Calculated properties

[ωB97X-D3(BJ)] protolytic elimination of HCl from WO(NH₂)₂Cl₂ + NH₃ to form WO(NH₂)₃Cl in the gas phase: length of the new tungsten–nitrogen bond in the first reaction product = 1.94 Å, Mayer bond index for the W-N bond formed in the first product = 1.21, W Hirshfeld charge (first product) = 0.76 e, length of the newly formed H–Cl bond in the second product = 1.28 Å, Mayer bond order of the new H-Cl bond in the second product = 0.99